Calculated properties

## GeSi3C3Sn (Pmm2), neutral C vacancy (3-fold site), 32-atom cell, from the pure elements
PET-MAD-S 1.6 (machine-learned potential) results
E_form: 2.15 eV

## rhombohedral germanium(II) selenide (R3m), neutral vacant selenium site, selenium-rich, 32 atoms/cell
rev-vdW-DF2 results
remark: doubtful: it includes the strain energy of another functional's geometry
E_form: 1.99 eV

## tetragonal ScGaAl2P4 (P4/mmm), neutral gallium-on-scandium antisite, +3% biaxial (001) strain, 32-atom supercell, elemental reference states
MACE-MPA-0 (machine-learned potential) results
E_form: 2.83 eV

## GeSi4C (Imm2), neutral Si vacancy (site 1 of 4), 30-atom cell, from the pure elements
DFT (PBE) results
E_form: 1.29 eV